With RPBE//rev-vdW-DF2, we obtain for the reaction Al(CH3)2Br* → Al(CH3)2* + Br* on Mo(111) (remark: this method puts whole depositions too far uphill) a reaction energy E_rxn, non-interacting separate adsorbates of -0.23 eV. Calculations on the reaction [C3H7O]* + Hf(NMe2)4 → NMe2* + [C3H7O]Hf(NMe2)3 (Hf(NMe2)4 = tetrakis(dimethylamido)hafnium) at a full inhibitor layer of isopropanol (bound by iPrOH → C3H7O* + ½ H2; 3.8 per nm²) on bare ruthenium(0001) (1.57 nm² supercell) with r2SCAN+rVV10 (remark: not checked against measurements; the separated products may be too high) yield a reaction energy to the fully separated products, referenced to the separated reactants of -0.36 eV. With RPBE//rev-vdW-DF2, we obtain for the reaction SiClF2* → SiF2* + Cl* on Si-terminated C54-TiSi2(111) (remark: not checked against measurements) a reaction energy E_rxn, non-interacting separate adsorbates of 0.23 eV. With optB88-vdW//rev-vdW-DF2, we obtain for the dissociation of adsorbed Al(N(CH3)2)F into adsorbed Al(N(CH3)2) and adsorbed F on the Al-terminated Al3Ti(110) surface (remark: this method puts whole depositions too far uphill) a reaction energy E_rxn, non-interacting separate adsorbates of 0.95 eV. Calculations on the reaction H* + H* → H2(g) (recombinative desorption) with one atom from each of two neighbouring top atoms that aren't dimerised (GeH-H and GeH-H) on hydrogen-covered germanium (001)-2×1 surface with its in-plane lattice parameter changed by +1.5% (2.64 nm² surface cell) with rev-vdW-DF2//r2SCAN+rVV10 (remark: not checked against measurements) yield a reaction energy to the separated products of -0.11 eV, a reaction energy with products still adsorbed of -0.13 eV and a desorption energy of the gaseous product of 0.02 eV. With RPBE//rev-vdW-DF2, we obtain for scission of SiCl3* into SiCl2* and Cl* on the (011) face of IrSi terminated by Si (axes b < a < c) (remark: not checked against measurements) a reaction energy E_rxn, non-interacting separate adsorbates of -0.75 eV. Calculations on the reaction Pb (adatom) + Si (top layer) → Pb (top layer) + Si (adatom) (an adatom's exchange into the top layer) on clean Si(001)-2×1, strained by −1.5% in its plane (2.29 nm² cell) with r2SCAN+rVV10 (remark: not checked against measurements) yield an energy of reaction of 0.37 eV. Calculations on the reaction Ni(EtCp)* → Ni(cyclo[C(CHCH3)CHCHCHCH])* + H* on Ni(111) with optB88-vdW//rev-vdW-DF2 (remark: this method puts whole depositions too far uphill) yield a reaction energy E_rxn, non-interacting separate adsorbates of 0.12 eV. Calculations on the CH2OH* fragmentation step giving CH2* + OH* on a CoAl(110) slab with an Al/Co mixed termination with rev-vdW-DF2 (remark: not checked against measurements) yield a reaction energy E_rxn, non-interacting separate adsorbates of -0.90 eV. With r2SCAN+rVV10, we obtain for the reaction O-H* + InCp → O-In* + CpH (InCp = (cyclopentadienyl)indium) on amorphous SiO2 surface bearing 4.1 OH groups per nm² (1.45 nm² supercell) (remark: not checked against measurements; one patch of a glass that a learned potential made; the slab has a lower form) a reaction energy to the adsorbed products, relative to the separated reactants of -0.59 eV, a reaction energy to the fully separated products, referenced to the separated reactants of 0.05 eV and a desorption energy of the gaseous by-product of 0.64 eV. With r2SCAN+rVV10//rev-vdW-DF2, we obtain for the Langmuir–Hinshelwood step AlI(a) + H(a) → Al(a) + HI(a) on the (111) face of Cu (remark: this method puts whole depositions too far uphill) a reaction energy E_rxn, non-interacting separate adsorbates of 2.09 eV. Calculations on the reaction SiH4(g) → SiH3* + H* (dissociative adsorption; SiH3 goes to the In adatom and H to the In rest atom) at an adatom and the nearest rest atom (bare In and bare In) on clean (2×2)-reconstructed InN(0001) with indium adatoms (1.30 nm² surface cell) with rev-vdW-DF2//r2SCAN+rVV10 (remark: not checked against measurements; its electronic state is in doubt; other bonds change too) yield a reaction energy from separated reactants to product of -0.55 eV. Calculations on the formation of 2 carbon adatoms from surface-bound C2 on the tungsten (110) face with r2SCAN+rVV10//rev-vdW-DF2 (remark: not checked against measurements) yield a reaction energy E_rxn, non-interacting separate adsorbates of 0.07 eV. With rev-vdW-DF2, we obtain for the reaction CH3CHCH2* → CH3CHCH* + H* on Al/Rh-terminated RhAl(110) (remark: not checked against measurements) a reaction energy E_rxn, non-interacting separate adsorbates of 0.16 eV. With r2SCAN+rVV10//rev-vdW-DF2, we obtain for the surface reaction TiNCl(ads) → TiCl(ads) + N(ads) on TiN(100) with mixed N/Ti termination (remark: this method puts whole depositions too far uphill) a reaction energy E_rxn, non-interacting separate adsorbates of 3.12 eV. Calculations on the reaction Si-N + HF → Si-F + H-N of one molecule with one Si-N bond in H-containing amorphous SiBCN (8 at.% H, simulated as Si28B24N54C8H10) (attack at the Si of one SiN4 unit, on a typical 1.74 Å bond whose leaving N is linked to 1 B and 2 Si at 116° and 121° to it) with r2SCAN+rVV10 (remark: this method missed its lab check on reaction energies; the glass is a bond-switching model; other bonds change too; this glass's gap and easiest reactions may be those of defects; the attacked bond doesn't fully break) yield a ΔE_rxn (vs. free molecule + empty glass, negative = favourable) of -0.10 eV. Calculations on the reaction N-H* + Ru(tmm)(CO)3 → N-Ru(CO)3(tmm·H)* (Ru(tmm)(CO)3 = tricarbonyl(trimethylenemethane)ruthenium) at a full inhibitor layer of benzoic acid (bound by PhCOOH + NH2* → C7H5O2* + NH3; 4.3 per nm²), less one molecule per cell, on amorphous Si3N4, surface groups: 4.3 NH2/nm² + 4.3 NH/nm² (1.16 nm² supercell) with ωB97M-V//r2SCAN+rVV10 (remark: not checked against measurements; its edge-sharing tetrahedra may be unusually reactive; one patch of a glass that a learned potential made; the slab has a lower form) yield a reaction energy to the adsorbed products, relative to the separated reactants of 1.35 eV. With r2SCAN+rVV10//rev-vdW-DF2, we obtain for SiClCH3* → CH3* + SiCl* on Si-terminated NbSi2(10-12) (remark: not checked against measurements) a reaction energy E_rxn, non-interacting separate adsorbates of -0.57 eV. Calculations on the reaction Al(iPr-amd)I* → Al(iPr-amd)* + I* on Al/Ni-terminated NiAl(110) (iPr-amd: N,N'-diisopropylacetamidinate) with r2SCAN+rVV10//rev-vdW-DF2 (remark: this method puts whole depositions too far uphill; a bond is so stretched that an adsorbate may be little more than its pieces) yield a reaction energy E_rxn, non-interacting separate adsorbates of -0.10 eV. With r2SCAN+rVV10, we obtain for the reaction O-H* + SiMe2(tBu)(NMe2) → O-SiMe2(tBu)* + HNMe2 (SiMe2(tBu)(NMe2) = (tert-butyl)(dimethylamino)dimethylsilane) on amorphous HfO2 with 6.7 OH per nm² (1.19 nm² cell) (remark: not checked against measurements; one patch of a glass that a learned potential made) a reaction energy to the adsorbed products, relative to the separated reactants of -1.39 eV, a reaction energy to the fully separated products, referenced to the separated reactants of -1.01 eV and a desorption energy of the gaseous by-product of 0.38 eV. With ωB97M-V//r2SCAN+rVV10, we obtain for the reaction In(CH3)3(g) + NH2* → NH(In(CH3)2)* + CH4(g) (exchange with a surface group; the two bonds swap partners) at a surface Ga atom on otherwise clean GaN(10-10) (a neighbouring N bears H, 1.32 nm² cell) (remark: not checked against measurements; other bonds change too) a reaction energy with both reactants and products at infinite separation of -2.34 eV, an energy of reaction from isolated reactants to adsorbed products, before any product desorbs of -2.45 eV and a desorption energy of the gaseous product of 0.11 eV. Calculations on the reaction GeH3* + H* → GeH2* + H2(g) (elimination from an adsorbed fragment; the group's H leaves with the other site's H) at two neighbouring atoms of a step's edge (Si-GeH3 and Si-H) on otherwise H-covered Si(001)-2×1 with unrebonded SB steps (4.73 nm² cell) with r2SCAN+rVV10 (remark: not checked against measurements; other bonds change too; the path's product lies well above the lowest) yield a reaction energy to the separated products of 2.19 eV, a reaction energy with products still adsorbed of 2.15 eV and a desorption energy of the gaseous product of 0.04 eV. With r2SCAN on r2SCAN+rVV10 geometries, we obtain for the reaction Si-H + NH3 → Si-NH2 + H2 of one molecule with one Si-H bond in hydrogenated amorphous silicon nitride (a-SiN:H, 20 at.% H, Si44N62H26 supercell) (scissile bond 1.48 Å, one site picked for a low-lying TS, Si reaction center bound to H (1.48 Å), N (1.72 Å), N (1.73 Å) and N (1.75 Å), departing H bound to 1 Si) (remark: the same calculation in r2SCAN+rVV10 missed its lab check on reaction energies; the glass is a bond-switching model) a reaction energy E_rxn (w.r.t. the isolated molecule and bare glass, by-product outgassed, negative if downhill) of -0.60 eV. With rev-vdW-DF2, we obtain for cyclo[CH(SiH3)CHCHCHCH]* → cyclo[CH(SiH2)CHCHCHCH]* + H* on Ru/Si-terminated CsCl-type RuSi(110) (remark: not checked against measurements) a reaction energy E_rxn, non-interacting separate adsorbates of -0.04 eV.